DFT results

CaAgSF (Ibam, no. 72) was studied in r²SCAN, where its density equals 4.78 g/cm³, its energy above competing phases equals 21 meV/atom and its cohesive energy equals 4.42 eV/atom.